Simulation summary

Crystal & Space group & System & Method & Mean outward NN displacement Δr around the defect [Å] & Maximum atomic displacement in the host lattice [Å] \\
\hline
RhPt & R-3m & neutral Rh-on-Pt antisite, 32-atom cell & DFT-r2SCAN & -0.020 & 0.022 \\
AlYGaScN$_4$ & Pm & point defect v$_\text{N}^{×}$ (next to 2 Ga, 1 Sc and 1 Y), 32-atom cell & DFT-r2SCAN & -0.006 & 0.120 \\
Al4TaNb3O16 & Immm & neutral Nb-on-Al antisite (site 2 of 2), 24-atom cell & DFT-r2SCAN & 0.039 & 0.181 \\
Al$_2$Ga$_3$As$_5$ & Cm & point defect v$_\text{As}^{×}$ (site 2 of 3), 30-atom cell & DFT-PBE & -0.231 & 0.372 \\
BiNa & P4/mmm & point defect v$_\text{Bi}^{×}$, 32-atom cell & DFT-PBE & -0.016 & 0.078 \\
Sc4InN5 & R-3m & neutral N vacancy (site 2 of 3), 30-atom cell & DFT-PBEsol & 0.047 & 0.118 \\
Ti$_4$Si$_3$Ge & P2/m & point defect Ge$_\text{Si}^{×}$ (site 3 of 3), 32-atom cell & DFT-PBEsol & 0.033 & 0.087 \\
gallium(III) arsenide & - & point defect v$_\text{As}^{×}$, 32-atom cell & DFT-PBEsol & -0.267 & 0.267 \\